DFT results

nickel monosilicide (space group Pnma, #62), random distribution of Cl on the Si sublattice, 3.1 defects per 100 lattice sites, i.e. 6% of the Si sublattice by PBEsol -> atomic RMSD from ideal lattice sites 0.08 Å, largest principal strain against the perfect crystal at equal volume, in any cell, uncertain by up to 2 points 0.9 %